Calculated properties

capture of a free electron by vapor-phase B(CF3)2 with dissociation to B(CF3)⁻ + CF3 by CCSD(T)//ωB97X-D3(BJ) (remark: not checked against measurements) => thermodynamic energy threshold E_thr at 0 K 2.15 eV
the gas-phase ligand exchange SiCl(CH3)3 + SiCl(CH3)3 → SiCl2(CH3)2 + Si(CH3)4 by r2SCAN-D4 on a saddle from the learned potential OrbMol-v2 (remark: not checked against measurements; DFT didn't confirm this saddle) => ΔEel(separated reactants → TS) for step 2 of 2 on the singlet potential energy surface 204.2 kJ/mol
aqueous cleavage of the Si-O bond of SiF3-OAl(OH)3⁻ (a cluster model of a silicate of Al) by HF with H3O⁺, associative mechanism, 3 additional explicit waters, preformed etchant complex at 1 mol/L by ωB97M-V/SMD//B3LYP-D4 (remark: this method missed its lab check; includes the metal's uptake of water; the metal may hold too few waters; forms with a further bridge, which can be much lower, were left out) => reactant-complex free energy at 25 °C, referenced to the free reactants -44.3 kJ/mol, ΔG‡(TS1) vs. separated reactants (Si–F formation, 25 °C) -30.2 kJ/mol, ΔG for forming the first intermediate, an adduct, from the separate reactants at 25 °C -57.7 kJ/mol, free energy of the hydrogen-transfer transition state TS2 with respect to the isolated reactants at 25 °C -29.4 kJ/mol, ΔG of the second intermediate vs. separated reactants (adduct, 25 °C) -36.7 kJ/mol, Gibbs free energy of TS3 (Si-O bond formation) relative to the separated reactants at 25 °C -25.8 kJ/mol
sphalerite-type Al0.75Sc0.25N with Mg and Si occupying 2.08% and 2.08% of the cation sublattice, respectively, relaxed lattice parameters and positions (zero stress), one Al34Sc12SiMgN48 SQS, no configurational averaging by DFT (r2SCAN) (remark: not checked against measurements) => a 4.498 Å
β-Si3N4, H_i–Al_Si pair, total magnetic moment 1 μB for q = -1 and 0 μB for q = -2 by DFT (r2SCAN) (remark: one charge is never the lowest (negative U); it has rearranged away from the named sites; the pair isn't bound at some charges; one vibration describes it poorly; the carrier changes its orbital on the way; such barriers missed their lab check, and real ones can be far lower) => classical electron-capture energy barrier from the crossing of the configuration-coordinate curves, initial charge -1 0.32 eV, ΔEb for e⁻ capture (Marcus), initial charge state -1 0.05 eV, Marcus activation energy for hole capture by the defect in charge state -2 0.09 eV
dissociation of adsorbed SiH3N(CH3)2 into SiH2N(CH3)2* and H* on Si-terminated NiSi2(111) bearing 3.5 N(CH3)2 per nm², surface cell area 1.15 nm² by harmonic transition-state theory on RPBE//rev-vdW-DF2 (remark: may be too fast, as any rise to the separated fragments isn't counted; the reactant is unbound in this method, so this means little) => log10 kf(200 °C) in s⁻¹ -2.7, log10 kf(300 °C) in s⁻¹ -0.4, log10 kf(400 °C) in s⁻¹ 1.3
amorphous In-Zn-O with In:Zn = 1:1, O atom (bonded to 1 In and 3 Zn; 3.29 Å from the defect) at an O vacancy with one H 2.0 Å away (charge -1; as H on metal; the missing O was bonded to 1 In and 3 Zn; the metals nearest to the vacant site are In at 1.6 Å, Zn at 1.9 Å, Zn at 2.1 Å, Zn at 2.6 Å and Zn at 3.3 Å) by HSE06 on r2SCAN geometries (remark: such values missed their lab check; a learned potential made the glass; it may ionize in a larger cell; metals trap two of the electrons, and in HSE06 such forms are almost never as stable as charge +1) => ¹⁷O QCC (C_Q) 3.05 MHz
the reaction AlF2I* → AlF2* + I* on Al-terminated D023-ZrAl3(110) by harmonic transition-state theory on RPBE//rev-vdW-DF2 => log10 kf(200 °C) in s⁻¹ 12.2, log10 kf(300 °C) in s⁻¹ 12.3, log10 kf(400 °C) in s⁻¹ 12.4, log10 of the backward rate constant in site⁻¹ s⁻¹ at 300 °C and unit coverages 10.9, log10 of the reaction probability per incident gas molecule at 300 °C 0.0